First-principles data

1. a shorted capacitor of polar (Pca21) HfO2 (001) between W(110) electrodes, 8 cation planes thick, bcc W strained to fit the film, abrupt single-domain model, polarization counted from cubic fluorite, with 1/2 O removed for each outermost cation at its top interface: LDA on r2SCAN+rVV10 geometries (remark: not checked against measurements) change in mean electron barrier of both interfaces on polarization reversal (Pup − P_down) -0.46 eV, energy asymmetry between the polar states, E(Pup) − E(P_down) 0.19 J/m2
2. zero-bias MIM junction of FE ZrO2(001) (Pca2_1) with W(110) on both sides, 8 cation planes thick, bcc W strained to fit the film, abrupt single-domain model, polarization counted from cubic fluorite, with 1/2 O added for each outermost cation at its top interface: r2SCAN+rVV10 (remark: not checked against measurements) change in mean electron barrier of both interfaces on polarization reversal (Pup − P_down) -0.32 eV, energy asymmetry between the polar states, E(Pup) − E(P_down) -0.08 J/m2, top-contact voltage for zero energy difference between opposite polarizations, to linear order 0.07 V
3. MFM capacitor at 0 V (ferroelectric: Pca21 Hf0.5Zr0.5O2 (001), both electrodes: Si-terminated CoSi2 (001)), 8 cation planes thick, ordered alloy, fluorite-type CoSi2 strained to fit the film, abrupt single-domain model, polarization counted from cubic fluorite, with 1/2 O removed for each outermost cation at its top interface: r2SCAN+rVV10 (remark: not checked against measurements; the electrode is strained by up to 5.1%) change in mean electron barrier of both interfaces on polarization reversal (Pup − P_down) -0.28 eV, energy asymmetry between the polar states, E(Pup) − E(P_down) 0.17 J/m2, top-contact voltage for zero energy difference between opposite polarizations, to linear order -0.16 V
4. Pt(111)/wz-AlN(0001)/Pt(111) heterostructure under short-circuit conditions, 8 cation planes thick, fcc Pt strained to fit the film, abrupt single-domain model, with 2/3 N added for each outermost cation at its top interface: r2SCAN+rVV10 (remark: not checked against measurements; an electrode reconstructed) change in mean electron barrier of both interfaces on polarization reversal (Pup − P_down) -0.24 eV, energy asymmetry between the polar states, E(Pup) − E(P_down) -1.33 J/m2, top-contact voltage for zero energy difference between opposite polarizations, to linear order 0.50 V
5. zero-bias MIM junction of FE ZrO2(111) (Pca2_1) with Ru(0001) on both sides, 6 cation planes thick, hcp Ru strained to fit the film, abrupt single-domain model, polarization counted from cubic fluorite, with 1 O added for each outermost cation at its top interface: PBEsol on r2SCAN+rVV10 geometries (remark: not checked against measurements) change in mean electron barrier of both interfaces on polarization reversal (Pup − P_down) -0.28 eV, energy asymmetry between the polar states, E(Pup) − E(P_down) -0.39 J/m2
6. (001)-oriented polar orthorhombic Hf0.5Zr0.5O2 (space group Pca2_1) between short-circuited titanium-terminated TiN(111) electrodes, 8 cation planes thick, ordered alloy, rock-salt TiN strained to fit the film, abrupt single-domain model, polarization counted from cubic fluorite, with Sc in place of all the outermost cations and 1/2 O removed for each outermost cation at its top interface: PBEsol on r2SCAN+rVV10 geometries (remark: not checked against measurements; a band edge may be pinned at the Fermi level; electrons in the film probably pin an interface's barrier) change in mean electron barrier of both interfaces on polarization reversal (Pup − P_down) -0.53 eV
7. shorted capacitor of wurtzite Al0.67Sc0.33N (0001) on Mo(110) and under Ru(0001), 8 cation planes thick, ordered alloy with zigzag chains of the rarer cation, bcc Mo and hcp Ru strained to fit the film, abrupt single-domain model: LDA on r2SCAN+rVV10 geometries (remark: not checked against measurements) change in mean electron barrier of both interfaces on polarization reversal (Pup − P_down) -0.09 eV
8. (001)-oriented polar orthorhombic Hf0.5Zr0.5O2 (space group Pca2_1) between short-circuited tantalum-terminated TaN(111) electrodes, 8 cation planes thick, ordered alloy, rock-salt TaN strained to fit the film, abrupt single-domain model, polarization counted from cubic fluorite, with 1/2 F added for each outermost cation at its top interface: r2SCAN+rVV10 (remark: not checked against measurements; an electrode reconstructed) change in mean electron barrier of both interfaces on polarization reversal (Pup − P_down) -0.67 eV, energy asymmetry between the polar states, E(Pup) − E(P_down) -0.05 J/m2, top-contact voltage for zero energy difference between opposite polarizations, to linear order 0.05 V
9. short-circuited Rh(111)/Hf0.5Zr0.5O2(111)/Rh(111) capacitor with the film in the ferroelectric Pca2_1 phase, 6 cation planes thick, ordered alloy, fcc Rh strained to fit the film, abrupt single-domain model, polarization counted from cubic fluorite, with 1/2 O added and 1/2 H added for each outermost cation at its top interface: LDA on r2SCAN+rVV10 geometries (remark: not checked against measurements) change in mean electron barrier of both interfaces on polarization reversal (Pup − P_down) 0.08 eV, energy asymmetry between the polar states, E(Pup) − E(P_down) -0.34 J/m2
10. zero-bias MIM junction of FE Hf0.5Zr0.5O2(001) (Pca2_1) with Mo(110) on both sides, film of 8 cation layers, cation-ordered alloy, lattice-matched bcc Mo, sharp interfaces and one domain, cubic fluorite as the P = 0 reference, first metal plane of the top electrode made of Ta: RPBE on r2SCAN+rVV10 geometries (remark: not checked against measurements) change in mean electron barrier of both interfaces on polarization reversal (Pup − P_down) -0.01 eV, energy asymmetry between the polar states, E(Pup) − E(P_down) 0.31 J/m2